Calculated properties

* a-Ga-Zn-O (cation ratio Ga:Zn = 1:1), O atom (bonded to 1 Ga and 3 Zn; 3.66 Å from the defect) at interstitial H (charge +1; as a hydroxyl; nearest metals Ga at 2.4 Å, Zn at 2.4 Å, Ga at 2.7 Å, Ga at 2.7 Å and Zn at 2.9 Å): HSE06 on r2SCAN geometries (remark: such values missed their lab check; a learned potential made the glass; includes a lasting rearrangement of the glass) quadrupole coupling C_Q of ¹⁷O 2.65 MHz
* Ru2Si (Pnma), added Ru atom, having taken the site of one Si, which it pushed off: PBEsol + defect scattering theory (remark: not checked against measurements; less reliable, as a host atom has left its site; may depend on the cell's size) residual resistivity in the dilute limit (averaged over directions) 110 μΩ cm per at.%
* the reaction AlH(CH3)2* → Al(CH3)2* + H* on Al-terminated θ-CuAl2(001) precovered with 2.2 dmap per nm², 1.83 nm² cell, dmap: 1-dimethylamino-2-propoxide: harmonic transition-state theory on rev-vdW-DF2 (remark: this method missed its lab check on clean surfaces' barriers; the surface itself rearranges) log10 of the backward rate constant in s⁻¹ (300 °C, per site at unit coverages) 10.2, log10 of the reaction probability per collision from the gas (300 °C, if the layer doesn't block it) 0.0
* cubic boron nitride, substitutional arsenic impurity at the boron site, charge state +2: PBEsol (partly with r2SCAN force constants) + T-matrix (remark: not checked against measurements; the defect's scattering is probably a little low; a charged defect's resonance can depend on the cell's size; from a small supercell, whose images affect the defect strongly) lowest resonant phonon-scattering frequency (sharp or broad, from the scattering phase shifts) 7.9 THz
* Hf at the coincidence interface of Mo(110) with Ru(0001), one solute atom per 1.05 nm², matched at 15:16 surface cells, rotated by 24.7°, Ru strained by 3% and 0.9%: r2SCAN (remark: not checked against measurements; an idealized interface, with no sites tried inside the Ru) segregation energy from a substitutional site in bulk Mo (negative if bound) (most stable site) -0.38 eV
* reactant complex (RC) of the protolysis Ga(CH3)2(OH)(g) + H2O(g) → Ga(CH3)(OH)2(g) + CH4(g), spin singlet: PW6B95-D3(BJ)//ωB97X-D3(BJ) (remark: not checked against measurements) enthalpy at 298 K relative to the separated reactants -47.5 kJ/mol
* gaseous Ca(O2CH)2, name: bis(formato)calcium: binary-encounter-Bethe (BEB) theory on Hartree-Fock orbitals with an ωB97M-V threshold (remark: not checked against measurements) total electron-impact ionization cross section at 12 eV 0.0666 Å², total electron-impact ionization cross section at 15 eV 0.836 Å²
* freestanding Hf0.5Zr0.5O2 membrane with (001) faces and 6 cation layers, derived from the polar oIII polymorph (Pca2_1), c is the polar axis, cation planes alternate between Hf and Zr, top and bottom surfaces each gain 2 NH3 per cell (26 Å²), face names follow the as-cut polarization: r2SCAN+rVV10 (remark: not checked against measurements; the film left that phase as it relaxed, and what it became depends on the search) change from the bulk in the spacing between cation layers 5 and 6 (counted from the polarization's positive face) -10.1 %
* tungsten (Im-3m, no. 229), Hf_W at the 71° mixed 1/2⟨111⟩ dislocation, dislocation with b = 1/2⟨111⟩ lying along ⟨111⟩ in the (110) slip plane, defect–image distance 8.2 Å along the line: r2SCAN on PBEsol geometries (remark: this method missed its lab check) binding energy to the dislocation (positive if they attract) 0.77 eV
* tantalum hemicarbide (P-3m1, no. 164), vacancy-mediated palladium diffusion, occupying the Ta lattice site, associated with a missing Ta atom: PBEsol on r2SCAN geometries (remark: the same calculation in r2SCAN missed its lab check) activation energy of diffusion at a fixed vacancy concentration 2.19 eV
* Ag interstitial in a-Si3N4, charge state -1, averaged over the lowest-energy site in each cell: r2SCAN (remark: a learned potential made the glass; the guest binds to a flaw of the glass in some cells) Bader charge of Ag 0.42 e, net spin moment 0.0 μB
* amorphous SiO2 with 2.1 OSiMe3 and 2.1 OH per nm², surface C atom (bonded to 3 H, and to C of the adsorbate; 1.0 Å above the adsorbate-free surface's top heavy atom) beside reacted EtCOOH (turned into C4H9O2 (with CH3 from the slab, on Si)), coverage 0.69 per nm²: r2SCAN+rVV10 (remark: one small patch, and a learned potential made the glass; the surface is metastable, as it has a lower form; other products may be lower) bond length C-H 1.09 Å, bond length C-C (to the adsorbate) 1.52 Å